Calculated properties

Q: What does r²SCAN give for Ta in Im-3m (uniaxial deformation normal to the (110) planes, Poisson effect suppressed) (remark: past the first instability in r2SCAN)?
A: The length of the most stretched Ta–Ta bond at 27% tensile strain is 3.395 Å, the length of the most stretched Ta–Ta bond at 30% tensile strain is 3.456 Å, the length of the most stretched Ta–Ta bond at 33% tensile strain is 3.518 Å, the length of the most stretched Ta–Ta bond at 36% tensile strain is 3.580 Å and the length of the most stretched Ta–Ta bond at 39% tensile strain is 3.642 Å.